Calculated properties

HfZrO4 (Pc), Fe on Hf's site, polar orthorhombic phase, Hf and Zr in alternate (001) planes, charge +2, spin 2, about C1 symmetry, nucleus: O with 1 Fe at 1.87 Å, 1 Hf at 2.14 Å and 2 Zr at 2.16 to 2.35 Å, 1.87 Å from the atom with the most spin; HSE (remark: a lower, rearranged state exists; the ground state is unsure); p contribution to the site's PAW-sphere spin magnetisation: -0.058 electrons
corundum (aluminum(III) oxide), Br_{O}, net spin moment: 0 μB for charge +1, 1 μB for charge 0; r²SCAN (remark: one charge is never the lowest (negative U); one charge would lose its carrier to a band); configuration-coordinate difference ΔQ between the q = +1 and q = 0 equilibrium geometries: 6.02 amu^½ Å; largest atomic displacement between the +1 and 0 charge states: 0.93 Å
Pt substitutional at the W site of freestanding single-layer 2H-WSe2; rev-vdW-DF2 (remark: such values missed their lab check); (-1/-2) defect level above the top of the valence band: 1.98 eV; (-1/-2) defect level below the bottom of the conduction band: -0.38 eV; defect level ε(-1/-2) with respect to the vacuum level: -3.34 eV
In-Zn-O in the amorphous phase (In:Zn at. ratio 2:1), O atom (bonded to 3 In and 1 Zn; 3.42 Å from the defect) at interstitial H (charge +1; as a hydroxyl; nearest metals In at 2.6 Å, In at 2.6 Å, Zn at 2.7 Å, Zn at 2.8 Å and Zn at 3.0 Å); HSE06 on r2SCAN geometries (remark: such values missed their lab check; a learned potential made the glass; includes a lasting rearrangement of the glass); NQCC C_Q for ¹⁷O: -1.19 MHz